Q: What does DFT-LDA give for a sheet of MoSeTe (R3m, rhombohedral) (thickness 1 layer) (remark: doubtful: it includes the strain energy of another functional's geometry)?
A: The formation energy from the elements is -0.36 eV per atom.

Task: estimate the PBE0@PBE result for a sheet of In3Se2S (Cm) (1 layer) (remark: doubtful).
Answer: conduction band minimum below the vacuum level 3.88 eV

Q: What does r2SCAN meta-GGA give for HfPbSi4N8 (P1, triclinic) (remark: doubtful: it includes the strain energy of another functional's geometry)?
A: The mixing enthalpy with respect to Cc PbSi2N4 and Cc HfSi2N4 is 23.89 meV atom⁻¹.

Q: What does DFT (PBEsol) give for substitutional Mo on the Nb site (Mo_Nb) in NbNi3 (Pmmn, orthorhombic) (sublattice concentration 1/8)?
A: The DOS within ~0.4 eV of E_F is 0.685 states/eV per atom.

Q: What does DFT (PBEsol) give for a (110) slab of diamond (C) (slab thickness 16.4 Å, H-passivated)?
A: The conduction band minimum below the vacuum level is 0.94 eV.

Q: What does DFT (PBEsol) give for a (001) slab of α-PbO2-type GeO2 (Pbcn, orthorhombic) (4.8 Å thick) (remark: doubtful)?
A: The specific surface energy is 0.90 J/m^2.

Task: estimate the PBE+D3(BJ) result for ZnIn2Te4 (I-42m, tetragonal).
Answer: formation energy from the elements -0.28 eV per atom

Task: estimate the HSE06 hybrid DFT result for a sheet of MnCl3 (P3212) (1 layer) (remark: not the ground state).
Answer: calculated bandgap energy 1.97 eV

Task: estimate the DFT-LDA result for MgZnCdO3 (Cm) (remark: doubtful: it includes the strain energy of another functional's geometry).
Answer: mixing enthalpy with respect to P3m1 MgZn2O3 and P3m1 MgCd2O3 0.735 meV atom⁻¹

Q: What does DFT-LDA give for a (100) slab of Ga4AlP2As3 (I-4m2, tetragonal) (3.9 Å thick)?
A: The conduction band minimum below the vacuum level is 3.87 eV.

Task: estimate the HSE06@PBE result for a (010) slab of MgZn2S3 (Cm, monoclinic) (11.5 Å thick).
Answer: calculated minimum direct band gap 3.901 eV

Q: What does HSE06 hybrid DFT give for substitutional Ga on the Si site (Ga_Si) (site 2 of 3) in ordered Ge1.5Si1.5N4 (Pm, monoclinic) (sublattice concentration 1/6) (remark: doubtful)?
A: The total magnetization of the cell is 1 Bohr magnetons.